Computed values

Crystal, Space group, Case, Functional, Remark, Gallium-69 contact hyperfine constant [MHz], "b(⁶⁹Ga) (axial hf term, A∥ = a + 2b) [MHz]"
wurtzite GaN, -, "(V_N + Fe_Ga) complex, charge 0, spin 2, about Cs symmetry, nucleus: Ga with 3 N at 1.94 Å, 3.08 Å from the atom with the most spin", DD-PBE0 on HSE06 geometries, the isotropic part lacks core polarization, 12.1, 1.12
zinc-blende GaAs, F-43m, "vacancy of Ga next to interstitial H, charge -1, spin 1/2, about Cs symmetry, nucleus: Ga with 4 As at 2.43 to 2.48 Å, 2.43 Å from the atom with the most spin, mean of 2 alike", DD-PBE0 on HSE06 geometries, "probably depends on the cell's size; rough, as it's sensitive to the k-mesh; the isotropic part lacks core polarization", -20.7, 1.84
monoclinic Ga2O3, -, "V_Ga defect, charge +2, spin 3/2, on the Ga site with 4 O at a mean 1.84 Å, about C1 symmetry, nucleus: Ga with 6 O at 1.92 to 2.09 Å, 2.0 Å from the atom with the most spin", HSE, "a lower, rearranged state exists; the state is in doubt; the ground state is unsure; the isotropic part lacks core polarization", -25.7, -0.29
zinc-blende GaP, F-43m, "interstitial P, charge 0, spin 1/2, about Cs symmetry, nucleus: Ga with 4 P at 2.36 to 2.37 Å, 5.42 Å from the atom with the most spin, mean of 2 alike", HSE, the isotropic part lacks core polarization, 23.7, 2.98
InGaZnO4, "P2/m, monoclinic", "N_i defect, Ga and Zn ordered in rows, charge +2, spin 1/2, about Cs symmetry, nucleus: Ga with 5 O at 1.83 to 2.09 Å, 2.47 Å from the atom with the most spin", HSE, the isotropic part lacks core polarization, -19.2, -0.59